First-principles data

formula, system, functional, remark, net s spin on the atom (in its PAW sphere) [electrons], net p spin on the atom (in its PAW sphere) [electrons], net d spin on the atom (in its PAW sphere) [electrons]
amorphous InGaZnO4 of low density (4.75 g/cm³), "In atom (neighbours O at 2.12, 2.16, 2.18 and 2.31 Å; nearest metal Ga at 3.01 Å; 2.99 Å from the defect) with the most spin in its sphere at an O vacancy holding one H (charge 0; as H on metal; the missing O was bonded to 3 In; nearest metals In at 2.3 Å, In at 2.3 Å, In at 3.0 Å, Zn at 3.2 Å and Ga at 3.2 Å)", r2SCAN, a learned potential made the glass; this form is never the stable one in HSE06, 0.171, 0.078, 0.001